Computed values

According to B2GP-PLYP-D3(BJ)//ωB97X-D3(BJ), the gas-phase dissociative electron attachment e⁻ + AlCl(NMe2) → AlCl⁻ + NMe2 (remark: not checked against measurements) has a thermochemical threshold Eth(0 K) of 1.87 eV. At the PBE0-D3(BJ)//ωB97X-D3(BJ) level, the gas-phase dissociative electron attachment e⁻ + ZnMe(nBu) → ZnMe + nBu⁻ (remark: not checked against measurements) shows a thermochemical threshold Eth(0 K) of 2.96 eV. According to r²SCAN-D4//ωB97X-D3(BJ), the gas-phase dissociative electron attachment e⁻ + SeCl(OEt) → SeCl⁻ + OEt (remark: not checked against measurements; a structure keeps a stray imaginary mode) has a thermochemical threshold Eth(0 K) of -0.16 eV. At the PBE0-D3(BJ)//ωB97X-D3(BJ) level, the gas-phase electron-impact dissociative ionization Re(NH₂) + e⁻ → Re⁺ + NH₂ + 2e⁻ (remark: not checked against measurements) shows a thermochemical threshold Eth(0 K) of 10.25 eV. At the PBE0-D3(BJ)//ωB97X-D3(BJ) level, the gas-phase ion-pair formation e⁻ + InH3(py) → InH3⁻ + pyridine⁺ + e⁻ (py: pyridine) (remark: not checked against measurements) shows a thermochemical threshold Eth(0 K) of 9.17 eV. According to CCSD(T)//ωB97X-D3(BJ), the gas-phase dissociative electron attachment e⁻ + MgCl(NMe2) → Mg(NMe2)⁻ + Cl (remark: not checked against measurements) has a thermochemical threshold Eth(0 K) of 3.62 eV. According to CCSD(T)//ωB97X-D3(BJ), the gas-phase ion-pair dissociation e⁻ + GaHFCl → GaHF⁺ + Cl⁻ + e⁻ (remark: not checked against measurements) has a thermochemical threshold Eth(0 K) of 8.78 eV. According to ωB97M-V//ωB97X-D3(BJ), the gas-phase dissociative electron attachment e⁻ + InMe(nBu) → In(nBu)⁻ + CH3 (remark: not checked against measurements) has a thermochemical threshold Eth(0 K) of 1.00 eV. According to CCSD(T)//ωB97X-D3(BJ), the gas-phase ion-pair dissociation e⁻ + AlCl₃(C₂H₄) → AlCl₂(C₂H₄)⁺ + Cl⁻ + e⁻ (remark: not checked against measurements) has a thermochemical threshold Eth(0 K) of 8.08 eV. At the ωB97M-V//ωB97X-D3(BJ) level, the gas-phase dissociative ionization e⁻ + AlCl2(NEtMe) → AlCl2⁺ + NEtMe + 2 e⁻ (remark: not checked against measurements) shows a thermochemical threshold Eth(0 K) of 11.75 eV. According to B2GP-PLYP-D3(BJ)//ωB97X-D3(BJ), the gas-phase dissociative electron attachment e⁻ + GaCpCl2 → GaCpCl + Cl⁻ (remark: not checked against measurements) has a thermochemical threshold Eth(0 K) of 0.64 eV. According to B2GP-PLYP-D3(BJ)//ωB97X-D3(BJ), the GaH⁺ + NH₂ + 2e⁻ channel in electron ionization of gas-phase GaH(NH₂) (remark: not checked against measurements) has a thermochemical threshold Eth(0 K) of 10.57 eV. At the ωB97M-V//ωB97X-D3(BJ) level, the gas-phase dissociative ionization e⁻ + MeNHNH2 → CH3NNH2 + H⁺ + 2 e⁻ (parent molecule: methylhydrazine) shows a thermochemical threshold Eth(0 K) of 16.74 eV. According to r²SCAN-D4//ωB97X-D3(BJ), the gas-phase dissociative ionization e⁻ + W(tBu)F5 → WF5⁺ + tBu + 2 e⁻ (remark: not checked against measurements) has a thermochemical threshold Eth(0 K) of 10.54 eV. At the ωB97M-V//ωB97X-D3(BJ) level, the gas-phase ion-pair formation e⁻ + GaH(NMe3) → Ga(NMe3)⁺ + H⁻ + e⁻ (remark: not checked against measurements) shows a thermochemical threshold Eth(0 K) of 6.83 eV. According to PBE0-D3(BJ)//ωB97X-D3(BJ), the reaction HOCH₂CH₂OH(g) + e⁻ → CH₂CH₂OH⁻(g) + OH(g) (parent molecule: ethylene glycol) (remark: not checked against measurements) has a thermochemical threshold Eth(0 K) of 3.42 eV.